Simulation summary

Task: estimate the r2SCAN + Landauer transport result for the Σ5 (310)[001] symmetric tilt grain boundary in C11b WSi2 (remark: this method missed its lab check on pure metals' clean boundaries; sensitive to the cell, as the crystal has few channels).
Answer: RA product 8.21 fΩ m², mean probability of electron backscattering at the interface 51.9 % and ballistic Landauer conductance per unit area 0.06321 ×10¹⁵ S/m²

Q: What does ωB97M-V/C-PCM//B3LYP-D4 give for the aqueous cleavage of the Si-O bond of Si-OH at a corner of the cage Si4O6, whose other corners bear H (a cluster model of SiO2) by F⁻ (1 M etchant, 3 more waters treated explicitly, associative channel) (remark: this method missed its lab check)?
A: The G(INT3, adduct) − G(separated reactants) at 25 °C is 9.4 kJ mol⁻¹ and the G(TS4) − G(separated reactants) for Si-O cleavage at 25 °C is 14.5 kJ mol⁻¹.

Task: estimate the r2SCAN+rVV10 result for the band of the antisymmetric Pt-O stretch of O bonded to three Pt (8 modes per cell) on Pt(111), with a quarter layer of O in fcc hollows (2×2) (1.1 nm² cell).
Answer: average interatomic distance in the bonds that stretch 2.019 angstrom and longitudinal Cartesian force constant between the bonded atoms 9.4 eV/Å²

Task: estimate the transition-state theory on r2SCAN+rVV10 (no better than guessing on published processes) result for the initial uptake of (cyclopentadienyl)tris(dimethylamido)hafnium with no inhibitor on Ru(0001), with a full layer of H in fcc hollows versus amorphous SiO2 with 4.1 OH per nm² (precursor partial pressure 10 Pa) (remark: this method missed its lab check on sticking probabilities; first steps on ideal surfaces, not a film's selectivity; one patch of a glass that a learned potential made; the slab has a lower form; this approach missed its lab check on selectivity; uptake on H-covered Ru is rough).
Answer: log10 of the uptake rate on H-covered Ru over that on SiO2 (150 °C) -8.1, log10 of the uptake rate on H-covered Ru over that on SiO2 (250 °C) -7.7 and log10 of the uptake rate on H-covered Ru over that on SiO2 (350 °C) -7.4

Q: What does HSE06 ΔSCF on r2SCAN geometries give for the O atom (of those within 4 Å) whose 1s level changes most at an O vacancy (charge +2) in am-Ga₂O₃ (remark: not checked against measurements; a learned potential made the glass; without the cell's charged background, about 0.2 eV higher per unit of positive charge; some sites aren't minima in HSE06; some sites include a lasting rearrangement of the glass)?
A: The average O 1s binding energy shift of 16 sites with respect to the O average in the defect-free film is 0.43 eV, the minimum ΔE_B(O 1s) over 16 sites, referenced to the mean for O in the defect-free film is 0.01 eV and the O 1s core-level binding energy shift relative to the O average in the defect-free film (maximum over 16 sites) is 0.83 eV.

Task: estimate the ωB97M-V//ωB97X-D3(BJ) result for the gas-phase ion-pair formation e⁻ + Hf(OMe)4(CO) → Hf(OMe)4⁻ + CO⁺ + e⁻ (remark: not checked against measurements).
Answer: thermodynamic energy threshold E_thr at 0 K 15.09 eV

Task: estimate the PBE0-D3(BJ) result for the gas-phase reaction Ti(OEt)4 → Ti(OH)(OEt)3 + C2H4 (remark: not checked against measurements).
Answer: enthalpy of reaction at 298 K 75.9 kJ mol⁻¹ and reaction entropy change at 298 K, 1 bar 154 J/(mol K)

Task: estimate the r2SCAN+rVV10 result for the reaction Si-O + NH3 → Si-NH2 + H-O of one molecule with one Si-O bond in Al₂SiO₅ in non-crystalline form (one 1.6 Å bond screened for low product energy, nearest neighbours 4 O for the attacked Si and 1 Si plus 1 Al for the leaving O, whose bond angle is 156°) (remark: barely checked against measurements; a learned potential made the glass; other bonds change too; probably about 0.2 eV too low, to judge by coupled cluster on molecules; the search is unsure in glasses with a metal; the highest of 3 saddles; a higher saddle may lie on the way).
Answer: E_TS (vs. free gas + empty glass) 0.98 eV

Task: estimate the rev-vdW-DF2 result for layer of F adatoms on the Al-terminated (110) surface of Al₃Ti (supercell area of 1.4 nm²) (remark: lies above a mixture of thinner and denser layers in rev-vdW-DF2).
Answer: Φ at 2.1 adsorbates per nm² 4.47 eV, adsorbate Bader charge, averaged over the adlayer, at 2.1 adsorbates/nm² -0.98 e, Φ at 4.3 adsorbates per nm² 4.62 eV and adsorbate Bader charge, averaged over the adlayer, at 4.3 adsorbates/nm² -0.98 e

Q: What does HISS give for an interface-adjacent O vacancy in the Al₂O₃/4H-SiC(0001) heterostructure (Al₂O₃/4H-SiC interface #1 (Si-face, (0001)), 5.4 Å on the amorphous Al₂O₃ side, bonded to 3 Al) (remark: one site in one model; a metastable level in HSE06; the same calculation in HSE06 missed its lab check)?
A: The (+1/0) charge transition level above the VBM of 4H-SiC is 0.27 eV.

Q: What does r2SCAN+rVV10 give for a ferroelectric o-phase (Pca21) Hf₀.₅Zr₀.₅O₂ (001) layer between two grounded Mo (110) contacts (8 cation planes thick, ordered alloy, at +2% biaxial strain, bcc Mo strained to fit the film, abrupt single-domain model, polarization counted from cubic fluorite, at the interface that the polarization points away from) (remark: not checked against measurements)?
A: The interface distance d from the film's terminal cations to the electrode's first atomic layer is 2.75 angstrom, the vertical buckling in the electrode's terminating layer at the interface is 0.28 angstrom, the Bader charge per unit area of the electrode half nearer the interface is 2.97 e/nm², the mean Bader charge on the outermost oxygen atoms of the film is -1.24 e and the maximum height of the film's O atoms above its outermost cation plane is 1.47 angstrom.

Q: What does HISS give for V_O in amorphous In-Zn-O (In:Zn = 5:1 at. ratio) (Fermi level at the conduction band edge, relative to ½O₂) (remark: a learned potential made the glass; not checked against measurements)?
A: The SD of E_form over sites (charge state +2) is 0.73 eV.